Computed values

With SOGGA11, we obtain for an As-for-Se substitution (site 3 of 3) in NbMoSe$_{3}$Te in P-3m1 (1 in 18) a DOS within ~0.4 eV of E$_{F}$ of 0.557 states/eV per atom.